Simulation summary

MgBeSn2As4 (I-4), (100) surface, 8.7 Å film by HISS -> computed band gap 1.29 eV
Mo2CSi (P-6m2) by HISS -> computed band gap 0.00 eV
Cr2C (I4/mcm) by MN15-L -> computed band gap 0.00 eV
ordered ZrSe1.5Te0.5 (C2/m) by DFT (r2SCAN) (remark: doubtful: the gap is so narrow that the bands may be crossed or inverted) -> computed band gap 0.12 eV
Ga5Zr3(100) surface (Cmcm), 8.8-Å-thick slab by HISS -> computed band gap 0.00 eV
ordered Cd0.25Hg0.75Se0.75Te0.25 (R3m) by DFT (r2SCAN) -> computed band gap 0.00 eV
Sn4CuAuPd2, (10-10)-oriented film, approximately 11 Å thick, with Sb on the outermost Sn sites by DFT-PBEsol -> computed band gap 0.00 eV
Zr2HfSe3TeS2 (Cm) by DFT (LDA) -> computed band gap 0.00 eV